Calculated properties

Pb2ZrTiO6 [P4mm] by r²SCAN -> ⟨ħω_LO⟩ 54 meV